With PBEsol, we obtain for Cd3SbI3 (No. 221) a V/N of 31.2 Å3/atom.
With PBEsol, we obtain for Cu2TlRbF6 (No. 97) (under an applied pressure of 4 GPa) a V/N of 12.9 Å3/atom.
With PET-OMAD-S (machine-learned potential), we obtain for TiZr3As4 (No. 156) (under an applied pressure of 2.5 GPa) a V/N of 18.7 Å3/atom.
With r²SCAN+D3(BJ), we obtain for COSe (R3m) (at 4 GPa) a V/N of 17.7 Å3/atom.